Computed values

crystal, space group, case, method, frequency below which heat is carried (50%) [cm-1], frequency below which heat is carried (90%) [cm-1]
trigonal Ba2Cr7Ga2O22Sn2Zn2, P-3m1, temperature: 600 K, r²SCAN+U, 64, 279
monoclinic GdNbO4 (gadolinium niobate), P2/c, temperature: 600 K, DFT-r2SCAN, 71, 379
rhombohedral Ba3Mn2O8 (barium manganate(V)), R-3m, temperature: 300 K, r²SCAN+U, 63, 330
Mg5ZnN4, Pmmn, at 300 K, DFT-r2SCAN, 77, 285
tetragonal Ga2S3 (gallium sesquisulfide), I41md, temperature: 300 K, r²SCAN+rVV10, 36, 113
cubic Co2MnS4, Fd-3m, temperature: 600 K, DFT-r2SCAN, 77, 199
hexagonal TiS (titanium(II) sulfide), P-6m2, temperature: 600 K, DFT-r2SCAN, 188, 270
LaGaIrO6, P-31c, at 600 K, DFT-r2SCAN, 56, 168
rhombohedral GaTe (gallium(II) telluride), R-3m, temperature: 600 K, r²SCAN+rVV10, 42, 79
tetragonal LaHO (lanthanum oxyhydride), P4/nmm, temperature: 300 K, DFT-r2SCAN, 58, 106
Na2HfCl6, R-3, at 300 K, r²SCAN+rVV10, 34, 142
monoclinic O5PRu, C2/c, temperature: 600 K, DFT-r2SCAN, 81, 530
rhombohedral ordered Mg0.5Zn0.5Se, R3m, temperature: 300 K, r²SCAN+rVV10, 51, 95
BaFe2(PO4)2, P1, at 300 K, r²SCAN+U, 62, 253
tetragonal AgBa2O4Sc, P4/mmm, temperature: 300 K, DFT-r2SCAN, 59, 350
tetragonal FeO6SbV, P42nm, temperature: 600 K, r²SCAN+U, 90, 268